At the r2SCAN level, F on O's site in amorphous InGaZnO4 (cooled at 3 K/ps) (at an O site originally bonded to Zn at 1.98 Å, In at 2.15 Å, In at 2.17 Å, In at 2.19 Å) (remark: a learned potential made the glass; not checked against measurements; one site in one model) shows a reaction energy of filling the O vacancy (negative if favourable) (from ½F2, charge 0 when empty and +1 when filled, Fermi level at the conduction band minimum) of -5.52 eV and a reaction energy of filling the O vacancy (negative if favourable) (from ½F2, charge +2 when empty and +1 when filled, Fermi level at the conduction band minimum) of -4.45 eV.
At the r2SCAN+rVV10 level, the band of the Si-O stretch of O bonded to Hf and Si (mixed with the Hf-O stretch of O bonded to Hf and Si; one mode per cell) at the reacting site before the step O-HfCl3* + NH3 → O-HfCl2(NH2)* + HCl (earlier: HfCl4 binds at O-H and loses Cl as HCl) on α-cristobalite SiO2(101) with 4.9 single silanols per nm² (1.6 nm² cell) (remark: not checked against measurements) shows an infrared intensity (per cell, field normal to the surface) of 340 km/mol.
At the ωB97M-V//ωB97X-D3(BJ) level, gaseous Mo(OH)⁻ (anion of: hydroxomolybdenum) shows a ground-state spin multiplicity of 5.
At the RPBE//rev-vdW-DF2 level, the reaction Ru(CH3NC(CH3)NCH2)(Me-amd)(CO)2* → Ru(Me-amd)(CO)2* + CH3NC(CH3)NCH2* on Ru(10-15) (Me-amd: N,N'-dimethylacetamidinate) (remark: this method puts whole depositions too far uphill) shows a reaction energy (each species adsorbed separately) of -2.01 eV.
At the r2SCAN level, a Rh dopant on a Ga site (Rh<sub>Ga</sub>) in wurtzite GaN (P6<sub>3</sub>mc) (overall spin moment 0 μB when the defect charge is +2, 1 μB when it is +1) (remark: such barriers missed their lab check, and real ones can be far lower) shows a Marcus capture barrier (electron capture at charge +2) of 0.83 eV, a classical capture barrier from the configuration-coordinate curves (hole capture at charge +1) of 0.00 eV and a Marcus capture barrier (hole capture at charge +1) of 0.00 eV.
At the rev-vdW-DF2 level, a single copper atom substituted into the palladium lattice 4.5 Å beneath the (111) face (remark: this method missed its lab check on pure metals) shows a substitution energy (Cu taken from solid Cu, Pd returned to solid Pd) of -0.25 eV.
At the r2SCAN ΔSCF on HSE06 geometries level, a Si atom (bonded to 2 Si at 2.36 Å and 2 Ge at 2.39 Å; 8.9 Å into the Si0.5Ge0.5 from the interface) in a stack of SiO<sub>2</sub>/Si<sub>0.5</sub>Ge<sub>0.5</sub>(001) with the substrate at its relaxed lattice constant (remark: atoms' shifts narrowly missed their lab check; one small model of the interface; the alloy is an ordered stand-in; the frozen core made Si's shifts 12% too large in test molecules) shows a core-level Si 2p binding-energy shift (relative to the mean line inside the Si0.5Ge0.5) of -0.02 eV.
At the r2SCAN+rVV10 level, a free-standing Hf<sub>0.5</sub>Zr<sub>0.5</sub>O<sub>2</sub> slab (parent phase: polar orthorhombic Pca21, orientation: (010), cation layers: 6) ([001] polar axis, layer-by-layer Hf/Zr ordering, peroxide-type O adsorption on both faces (2 added O per face per 27 Å²)) (remark: not checked against measurements) shows a change from the bulk in the spacing between cation layers 1 and 2 (counted from the surface, mean of both faces) of 0.3 %, a change from the bulk in the spacing between cation layers 2 and 3 (counted from the surface, mean of both faces) of -0.1 % and a change from the bulk in the spacing between cation layers 3 and 4 (counted from the surface, mean of both faces) of -0.1 %.
At the r2SCAN with semicore states level, an O atom (bonded to 3 In and 1 Zn at 2.01 to 2.20 Å) in amorphous In-Ga-Zn oxide (In:Ga:Zn = 2:1:2) (defect-free, quenched sample 2) (remark: such values missed their lab check; a learned potential made the glass) shows a quadrupole coupling C_Q of ¹⁷O of 0.78 MHz.
According to PBE0-D3(BJ)//ωB97X-D3(BJ), dissociative electron attachment to gas-phase PtO(OH)<sub>2</sub> forming OH⁻ and PtO(OH) (remark: not checked against measurements) has a thermochemical threshold energy at 0 K of 0.63 eV.
At the r2SCAN + transition-state theory with r2SCAN vibrations level, the Si vacancy on Ni/Si-terminated fluorite NiSi2(110) (unreconstructed) (remark: this method missed its lab check on pure metals' adatoms; which defect holds an off-stoichiometry is unsure; this ideal face wouldn't be stable in equilibrium) shows a log10 of the surface mass-transport diffusivity δD in cm³/s at 100 °C (across [-110], stoichiometric crystal) of -42.3, a log10 of the surface mass-transport diffusivity δD in cm³/s at 300 °C (across [-110], stoichiometric crystal) of -30.0 and a log10 of the surface mass-transport diffusivity δD in cm³/s at 400 °C (across [-110], stoichiometric crystal) of -26.6.
According to optB88-vdW//r2SCAN+rVV10, the reaction [C5H7O2]* + Hf(MeCp)2Me(OMe) → Me* + [C5H7O2]Hf(MeCp)2(OMe)* (Hf(MeCp)2Me(OMe) = methoxo(methyl)bis(methylcyclopentadienyl)hafnium) at a full inhibitor layer of acetylacetone (enol) (bound by Hacac + OH* → C5H7O2* + H2O; 3.3 per nm²) on amorphous HfO<sub>2</sub> with 6.7 OH per 100 Å² of surface (supercell area of 1.19 nm²) (remark: not checked against measurements; an unconfirmed saddle; one patch of a glass that a learned potential made) has a transition-state energy (relative to the separated reactants) of 1.09 eV and an activation barrier (from the adsorbed state) of 2.10 eV.
According to PBE0-D3(BJ)//ωB97X-D3(BJ), gaseous Si(allyl)H3 (name: (allyl)silane) (remark: not checked against measurements) has a vertical ionization energy of 9.26 eV and an adiabatic ionization energy of 8.67 eV.
According to transition-state theory on r2SCAN+rVV10, MoCl5 adsorbed on a full inhibitor layer of butanethiol (bound by BuSH → C4H9S* + ½ H2; 5.9 per nm²), less one molecule per cell, on Mo (110), bare (supercell area of 1.54 nm²) (remark: not checked against measurements; it binds more strongly between the inhibitors; the adsorbed precursor is ionized, so this holds only at about one per cell; with estimated vibrations) has a Arrhenius activation energy of molecular desorption (400 °C) of 2.08 eV, a log10 of the prefactor of molecular desorption in s⁻¹ (400 °C) of 16.8, a log10 of the rate constant of molecular desorption in s⁻¹ (250 °C) of -3.3, a log10 of the rate constant of molecular desorption in s⁻¹ (400 °C) of 1.2 and a log10 of the rate constant of molecular desorption in s⁻¹ (550 °C) of 4.1.
At the r2SCAN with half a core hole level, an O atom (of a hydroxyl; neighbours In at 2.15 Å (which has 6 O), In at 2.24 Å (5 O), In at 2.36 Å (6 O); H at 1.065 Å; 1.06 Å from the defect) at interstitial H (charge +1; as a hydroxyl; nearest metals In at 2.6 Å, In at 2.6 Å, In at 2.7 Å, In at 2.8 Å and In at 2.8 Å) in a-InZnO (In:Zn = 1:1) (1 eV broadening, energies calibrated against the measured ZnO peak) (remark: not checked against measurements; a learned potential made the glass; includes a lasting rearrangement of the glass) shows a peak cross-section of the O K-edge absorption (1st of 3 peaks) of 0.87 Mb, a peak cross-section of the O K-edge absorption (2nd of 3 peaks) of 0.84 Mb and a peak cross-section of the O K-edge absorption (3rd of 3 peaks) of 1.33 Mb.
According to PBEsol + transition-state theory with r2SCAN vibrations, VSi2 (P6222) (0.2 at.% excess V) (remark: the same calculation in r2SCAN missed its lab check on diffusion in compounds; leaves out a mechanism that could be faster; a lower path may exist) has a Arrhenius activation energy at 300 °C of the net-transport (not tracer) diffusivity of Si (along c) of 2.26 eV, a log10 of the net-transport (not tracer) diffusivity of Si in cm²/s at 100 °C (along c) of -32.8, a log10 of the net-transport (not tracer) diffusivity of Si in cm²/s at 300 °C (along c) of -22.1 and a log10 of the net-transport (not tracer) diffusivity of Si in cm²/s at 400 °C (along c) of -19.2.
According to r2SCAN, a Zn atom (bonded to 4 O and 1 H; to 5 O without the defect; 2.03 Å from the defect) at an O vacancy holding two H (charge 0; as two H on metals; the missing O was bonded to 2 In and 1 Zn; nearest metals In at 2.0 Å, Zn at 2.3 Å, In at 2.4 Å, Ga at 2.8 Å and Ga at 3.4 Å) in amorphous In-Ga-Zn oxide (In:Ga:Zn = 3:2:1) (remark: not checked against measurements; a learned potential made the glass; with the core hole its sign may differ) has an initial-state Zn 1s binding-energy shift (relative to its element's mean in the defect-free film) of 0.09 eV and an initial-state Zn 1s binding-energy shift (relative to the same atom without the defect) of 0.71 eV.
According to RPBE//rev-vdW-DF2, the elementary step Hf(NH)I<sub>2</sub>* → Hf(NH)I* + I* at the Hf/N-terminated (100) surface of HfN (remark: this method puts whole depositions too far uphill; the program warned about an electronic state) has a reaction energy (each species adsorbed separately) of -0.21 eV.
According to r2SCAN with spin–orbit coupling, HfNiSi (Pnma) (r2SCAN-relaxed structure, b < a < c) has a product ρλ of resistivity and mean free path (constant mean free path, along a) of 142 ×10⁻¹⁶ Ω m², a product ρλ of resistivity and mean free path (constant mean free path, along b) of 96.1 ×10⁻¹⁶ Ω m², a product ρλ of resistivity and mean free path (constant mean free path, along c) of 124 ×10⁻¹⁶ Ω m² and a product ρλ of resistivity and mean free path (constant mean free path, from the conductivity's mean over directions) of 117 ×10⁻¹⁶ Ω m².
At the transition-state theory on optB88-vdW//r2SCAN+rVV10 level, the reaction [C5H13O2Si]* + Hf(NMe2)4 → NMe2* + [C5H13O2Si]Hf(NMe2)3* (Hf(NMe2)4 = tetrakis(dimethylamido)hafnium) at a full inhibitor layer of trimethoxy(propyl)silane (bound by Si(nPr)(OMe)3 + H* → SiC5H13O2* + CH4O; 2.3 per nm²) on hydroxylated monoclinic ZrO2(-111), with 4.5 bridging OH per nm² (1.33 nm² cell, gas at 10 Pa) (remark: not checked against measurements; from a constrained structure, not a true saddle; with estimated vibrations) shows a log10 of the rate constant of the reaction from the adsorbed state in s⁻¹ (250 °C) of -31.4.
At the DD-PBE0 on HSE06 geometries level, C on O's site next to interstitial H in alpha-Al2O3 (R-3c) (charge 0, spin 1/2, about C1 symmetry, nucleus: O with 4 Al at 1.84 to 2.04 Å, 2.59 Å from the atom with the most spin) shows an isotropic ¹⁷O hyperfine coupling a of -24.9 MHz, an axial ¹⁷O hyperfine coupling b (A∥ = a + 2b) of -6.79 MHz, a quadrupole coupling eQVzz/h of ¹⁷O of 2.14 MHz and a net spin on the atom (in its Voronoi cell) of 0.040 electrons.
At the HISS level, O-vacancy defect in an a-In-Ga-O film composition of In:Ga = 1:5 (atomic) (180-atom cell, configuration 5) (remark: a learned potential made the glass; not checked against measurements; corrected for the glass's own relaxation) shows a transition level below conduction band (+2/0, between each charge's most stable site) of 0.49 eV.
According to B2GP-PLYP-D3(BJ)//ωB97X-D3(BJ), the gas-phase ion-pair formation e⁻ + GaCl(NMe3) → GaCl⁻ + NMe3⁺ + e⁻ (remark: not checked against measurements) has a thermochemical threshold energy at 0 K of 8.17 eV.
At the HSE06 on r2SCAN geometries level, an In atom (bonded to 5 O; 2.82 Å from the defect) at interstitial H (charge -1; as H on metal; nearest metals Zn at 1.7 Å, In at 2.0 Å, In at 2.8 Å, In at 3.0 Å and Zn at 3.1 Å) in a-In–Ga–Zn–O with cation ratio In:Ga:Zn = 5:1:6 (remark: such values missed their lab check, which had only other elements; a learned potential made the glass; usually not the lowest form at this charge) shows a quadrupole coupling C_Q of ¹¹⁵In of -159 MHz.
At the r2SCAN + T-matrix and Boltzmann transport level, an I dopant on an As site (I<sub>As</sub>) in zinc-blende GaAs (F-43m) (defect charge +2, carrier-phonon scattering not included) (remark: this method missed its lab check on dopants that give free carriers; the defect's scattering is probably a little low) shows a lattice thermal conductivity at 300 K (1e17 defects/cm³) of 42.5 W/(m K), a lattice thermal conductivity at 300 K (1e18 defects/cm³) of 42.0 W/(m K), a lattice thermal conductivity at 300 K (1e19 defects/cm³) of 37.8 W/(m K), a lattice thermal conductivity at 300 K (1e20 defects/cm³) of 23.3 W/(m K) and a lattice thermal conductivity at 300 K (1e21 defects/cm³) of 9.37 W/(m K).
At the rev-vdW-DF2 level, the elementary step CH<sub>3</sub>NC(CH<sub>3</sub>)(O)NCH<sub>3</sub>* → Me-amd* + O* on Ir(111) (Me-amd = N,N'-dimethylacetamidinate) (Me-amd: N,N'-dimethylacetamidinate) shows a C-O distance in the transition state (breaking bond) of 1.80 Å, a magnitude of the transition state's imaginary frequency (rigid slab) of 438 cm-1, a net Bader charge on the adsorbate in the transition state of -0.74 e and a zero-point correction to the forward barrier of -0.01 eV.
At the transition-state theory on r2SCAN+rVV10 level, a single Cu adatom on Cu(100) with a 3:1 Cu:Si mixed surface layer (remark: not checked against measurements; the added element's arrangement is assumed) shows a rate per path of hopping in the easiest direction (25 °C) of 0.025 s⁻¹, a rate per path of hopping in the easiest direction (100 °C) of 18 s⁻¹, a rate per path of hopping in the easiest direction (250 °C) of 33000 s⁻¹ and a rate per path of hopping in the easiest direction (400 °C) of 2.2e+06 s⁻¹.
According to r2SCAN, Si substituting for Mo at the (112)[1-10] symmetric tilt grain boundary in C11b MoSi2 (1.22 solute atoms per nm²) has a shortest Si-Si distance of 2.42 Å, a shortest Si-Mo distance of 2.43 Å and an expansion normal to the boundary, relative to the clean one of 0.08 Å.
According to RPBE ΔSCF on r2SCAN+rVV10 geometries, a Cl atom (bonded to Al of the surface; Cl-surface Al 2.18 Å) of the adsorbed product of the step MoO2Cl* → MoO2* + Cl* (earlier: MoO2Cl2 dissociates at its bond to Cl) on bare (111)-oriented aluminum surface (surface coverage 0.91 nm⁻²) (remark: not checked against measurements; the product may have lower forms) has a core-level Cl 2p3/2 binding-energy shift (relative to Cl bonded to Mo in gaseous MoO2Cl2, after adding the adsorbate-free surface's work function) of -4.35 eV.
According to r2SCAN, an In atom (bonded to 5 O; 3.22 Å from the defect) at interstitial H (charge -1; as H on metal; nearest metals Zn at 1.6 Å, Zn at 2.0 Å, Ga at 2.5 Å, In at 3.2 Å and In at 3.2 Å) in a-In–Ga–Zn–O with cation ratio In:Ga:Zn = 4:2:3 (remark: not checked against measurements; a learned potential made the glass; usually not the lowest form at this charge; without the cell's charged background, about 0.2 eV higher per unit of positive charge; with the core hole its sign may differ) has an initial-state In 1s binding-energy shift (relative to its element's mean in the defect-free film) of -0.09 eV and an initial-state In 1s binding-energy shift (relative to the same atom without the defect) of 0.02 eV.
At the r2SCAN level, LiNbO<sub>3</sub> (R3c) (LiNbO<sub>3</sub> structure, under uniaxial tensile stress along [0001]) (remark: past the first instability in r2SCAN) shows a true tensile stress (at 27.5% tensile strain) of 24.3 GPa.
According to LC-ωPBE-D3(BJ)/SMD//B3LYP-D4, the oxidative attack of HO<sub>2</sub>⁻ on the Si–Si bond of the Si(OH)<sub>2</sub>F–SiH<sub>3</sub> cluster model of Si in water (stepwise oxidative pathway, 1 M etchant, 3 added explicit waters) (remark: this method missed its lab check) has a Gibbs energy of the reactant complex relative to the separated reactants (25 °C) of -23.3 kJ/mol, a Gibbs energy of the first transition state relative to the separated reactants (Si-O forms, 25 °C) of 7.3 kJ/mol, a Gibbs energy of the intermediate relative to the separated reactants (adduct, 25 °C) of -22.8 kJ/mol, a Gibbs energy of the second transition state relative to the separated reactants (Si-O forms, Si-Si breaks, O-O breaks and H transfer, 25 °C) of 32.9 kJ/mol and a Gibbs energy of the product complex relative to the separated reactants (25 °C) of -554.8 kJ/mol.